Simulation summary

crystal, case, theory, remark, result
hydroxylated α-cristobalite SiO2(101) with 4.9 single silanols per nm², "reaction O-HfCl3* + H2S → O-HfCl2(SH)* + HCl (co-reactant's ligand exchange; following O-H* + HfCl4 → O-HfCl3* + HCl; the grafted Hf is bonded to one O and one OH of the surface), 1.63 nm² cell", r2SCAN+rVV10, not checked against measurements, "pre-reaction adsorption energy, negative when bound -0.55 eV; ΔE_rxn from the separated reactants to the separated products 0.67 eV; best-site reaction energy including product desorption, from separated reactants to separated products (best of the sites found) 0.61 eV; E(adsorbed products) − E(separated reactants), before desorption 0.39 eV; product desorption energy 0.29 eV"
F-covered Si(111), "reaction H2(g) + F* → H* + HF(g) (exchange with a surface group; the two bonds swap partners) at a surface Si atom, 1.15 nm² cell", HSE06-D3(BJ)//r2SCAN+rVV10 with a ωB97M-V cluster correction, not checked against measurements, "pre-reaction adsorption energy, negative when bound -0.04 eV; ΔE_rxn from the separated reactants to the separated products 0.84 eV; E(adsorbed products) − E(separated reactants), before desorption 0.67 eV; product desorption energy 0.17 eV"